{"compound": "4H-SiC", "space_group": "P63mc, no. 186", "system": "nearest-neighbor P(Si)–F(i) pair, 4H host, defect with charge 0 and Cs point-group symmetry", "method": "RPBE at r²SCAN's lattice", "remark": "further local modes may be missing", "average distance between the defect P atom and 4 neighboring C atoms [angstrom]": 1.837, "average distance between the defect F atom and 3 neighboring Si atoms [angstrom]": 1.886}